First-principles data

Li2NbSe4Ta (P-6m2)
functional: r²SCAN+rVV10
net magnetization: 0.00 Bohr magnetons per atom

Al2O3 (Cmc2_1)
functional: DFT-r2SCAN
bulk modulus: 93 GPa
measured: Al2O3 (phase not stated): bulk modulus = 263 GPa

NaTe2Y (Fd-3m)
functional: DFT-PBE
ρ: 4.78 g cm⁻³
ΔE vs. competing phases: -80 meV/atom
crystal binding energy relative to isolated atoms: 3.86 eV atom⁻¹

Cs2H5Ir (P4/mmm)
functional: DFT-r2SCAN
ρ: 4.79 g cm⁻³
crystal binding energy relative to isolated atoms: 2.83 eV atom⁻¹

FeSeS (Pca21)
functional: DFT-r2SCAN
bulk modulus: 138 GPa

DyGaPt2 (P6_3/mmc)
functional: DFT-PBE
bulk modulus: 132 GPa

AsBrCl4 (Pmmn)
functional: r²SCAN+D4
volume: 29.3 Å3/atom

Co2CrCl6 (Pnnm), element: Cr
functional: r²SCAN+U+V
average Hubbard interaction ⟨U⟩ by the linear-response (LR) method at the r2SCAN level: 5.72 eV
average metal–ligand intersite Hubbard V from linear response (r2SCAN): 0.38 eV